Cu2HfTe2S [C2/m], Co on Hf's site by hybrid DFT (HSE06) (remark: further charges may be stable) => (2-/-) thermodynamic transition level above the valence band edge 0.06 eV, (2-/-) thermodynamic transition level below the conduction band edge 0.35 eV
stannite CuZn2InS4, Mn-for-Zn substitution (MnZn) by DD-RSH-CAM => (0/+) thermodynamic transition level above the valence band edge 0.72 eV, (0/+) thermodynamic transition level below the conduction band edge 1.98 eV